Simulation summary

* Ga₄TiO₈ [C2/m, No. 12], under 6 GPa: DFT-PBEsol CBM effective mass 1.01 m0
* Ge4Se3Te, sheet: DFT-HSE06 CBM effective mass 0.16 m0
* cubic perovskite RbCaH₃, +2.4% biaxial strain parallel to (001): DFT-PBEsol CBM effective mass 0.49 m0
* BaB₂O₃F₂ [P31m, No. 157], using the PbB₂O₃F₂ cell parameters: SCAN+rVV10 CBM effective mass 1.72 m0
* cubic Cs₂AgBiBr₆, (001)-plane biaxial strain: +2.4%, cell clamped out of plane: DFT-PBEsol CBM effective mass 0.28 m0
* anticotunnite Li₂O, -3% biaxial strain parallel to (100): AM05 CBM effective mass 0.80 m0
* PbNi₂Br₆ [P-31m, No. 162]: HLE16 (remark: doubtful) CBM effective mass 2.64 m0
* In₂AlP₂As [Cm, No. 8]: DFT-HSE06 CBM effective mass 0.11 m0